First-principles data

With rev-vdW-DF2, we obtain for the band of the Hf-N stretch of N bonded to two C and Hf (mixed with the skeletal bend at N bonded to two C and Hf; the lower in wavenumber of 2 such; one mode per cell) at the reacting site after the step O-H* + HfCp(NMe2)3 → O-Hf(C5H5)(NMe2)2* + HNMe2 on (101)-oriented alpha-cristobalite SiO₂ with 4.9 Q3 Si-OH surface sites per nm² (cell area 1.6 nm²) (remark: not checked against measurements; the product may have lower forms) an infrared intensity (per cell, field normal to the surface) of 0.2 km/mol.

Calculations on the recoil ejection of HfCl4 from the surface of rearranged form of bare monoclinic HfO2(001), then modified (O replaced by 2 Cl: 5.7 per nm²) (kick along the outward normal to the group HfCl4 as a whole with ligands that it shared with its neighbours, which has 2 Hf-O and 3 Cl-Hf bonds to the surface and whose Hf lies 2.26 Å below the highest atom, 1.06 nm² cell at 0 K, one trajectory after a recoil of 6.713 eV) with r2SCAN molecular dynamics (remark: may be off, as the trajectory didn't conserve energy well) yield a force pulling the HfCl4 back (at 29.04 fs) of 4.98 eV/Å, a force pulling the HfCl4 back (at 62.04 fs) of 3.49 eV/Å, a force pulling the HfCl4 back (at 110.04 fs) of 2.39 eV/Å, a force pulling the HfCl4 back (at 188.04 fs) of 1.17 eV/Å, a force pulling the HfCl4 back (at 566.03 fs) of -1.05 eV/Å and a force pulling the HfCl4 back (at 707.02 fs) of -0.31 eV/Å.